Formula & Symmetry & Case & Functional & Remark & Result \\
\hline
Ir2SiB & Pnma, orthorhombic & - & r2SCAN & - & mean atomic volume 12.5 Å3/atom \\
CuInF6 & P-31c & - & r2SCAN & the magnetic order is undecided & maximum local magnetic moment 1.24 μB; magnetization 0.00 T; energy of the lowest non-ferromagnetic order relative to the ferromagnetic state -3 meV per magnetic atom \\
NiCs3O4 & P2_1/m, monoclinic & - & r2SCAN & - & maximum local magnetic moment 2.10 μB; magnetization 0.00 T; energy of the lowest non-ferromagnetic order relative to the ferromagnetic state -5 meV per magnetic atom \\
BaEuAuAs & F-43m & - & PBE & - & calculated band gap 0.00 eV \\
HgRb3Cl5 & Fm-3m, cubic & - & r2SCAN+rVV10 & - & magnetic moment per atom 0.00 Bohr magnetons per atom \\
CaLuO4N & Cmm2, orthorhombic & - & HSE06 & - & formation energy -2.17 eV per atom \\
MoZrSi & Pnma, orthorhombic & - & r2SCAN & - & energy liberated on incorporation of F2 9.40 eV per molecule; first-step F2 uptake by mass 35.3 % \\
KBPO4F & Cc, monoclinic & - & r2SCAN & - & magnetic moment per atom 0.00 Bohr magnetons per atom \\
InGdCl6 & R-3, rhombohedral & - & r2SCAN & - & maximum local magnetic moment 6.95 μB; magnetization 0.38 T; energy of the lowest non-ferromagnetic order relative to the ferromagnetic state 0.0 meV per magnetic atom \\
Ta6Mg3O11 & P-3m1, trigonal & no spin & r2SCAN & - & formation energy -2.62 eV per atom \\
V2MnCdO6 & Amm2, orthorhombic & - & r2SCAN+U & - & maximum local magnetic moment 4.09 μB; magnetization 0.53 T; energy of the lowest non-ferromagnetic order relative to the ferromagnetic state 7 meV per magnetic atom \\
NaP2N3H2 & P31m, trigonal & - & HSE06 & - & calculated lowest direct bandgap 5.86 eV; mass per unit volume 1.96 g/cm3; E_compound − E_competing phases 46 meV atom⁻¹ \\
Hf3Lu2La2O12 & P1, triclinic & no spin & PBE & - & mean atomic volume 13.8 Å3/atom \\
TlMnCrO4 & P21/m & - & r2SCAN+rVV10 & - & mean atomic volume 13.5 Å3/atom \\
CaYO4N & Cmm2, orthorhombic & - & PBEsol, quasi-harmonic to first order & - & mean linear thermal expansivity at 300 K calculated with the PBEsol functional 15.3 ×10⁻⁶ K⁻¹; mean linear CTE (300–1000 K, PBEsol) 16.7 ×10⁻⁶ K⁻¹; average Grüneisen parameter at 300 K (PBEsol) 1.30; αV BT (300 K, PBEsol) 2.80 MPa/K \\
NbLiN2 & P-3m1, trigonal & - & r2SCAN & - & calculated lowest direct bandgap 1.88 eV \\